First-principles data

According to GGA-PBE, the (112̄0) facet of WC-type NbN (10.4 Å film) has a density of states within about 0.2 eV of the Fermi energy of 0.477 states/eV per atom.
According to GGA-PBE, a neutral Li interstitial in rock-salt AgCl (Fm-3m) (32-atom cell, Ag-rich) (remark: doubtful: it includes the strain energy of another functional's geometry) has a defect formation energy of -0.7 eV.
At the GGA-PBEsol level, Pt₃Si₂ (Cmcm, No. 63) shows a formation energy per atom of -0.7 eV per atom.
According to GGA-PBEsol, the (100) surface of LiAlBr4 (Cmmm) (16.8 Å film) has a surface energy γ of 0.4 J/m2.
At the GGA-PBE level, the (112̄0) facet of Al₂PSb (R3m, No. 160) (4.1 Å film) shows an E_vac − E_CBM of 3.7 eV.
At the r²SCAN level, the (010) facet of NaAgCo₂O₄ (C2/m, No. 12) (5.7 Å film) (remark: doubtful: it includes the strain energy of another functional's geometry) shows a surface energy γ of 1.7 J/m2.
At the PBE+D3(BJ) level, Se replacing Cl (SeCl) in TaAsCl (P6̄m2, No. 187) (1 in 8) shows a density of states within about 0.4 eV of the Fermi energy of 0.465 states/eV per atom.
At the GGA-PBE level, the (001) facet of rutile-type PdF₂ (6.9 Å film) shows a density of states within about 0.2 eV of the Fermi energy of 0.931 states/eV per atom.